Computed values

Compound	Space group	Theory	Remark	Directionally averaged hole effective mass (harmonic mean) [m0]
tetragonal Cs2 I1 N3	P4/mbm, #127	DFT-PBEsol	doubtful	1.383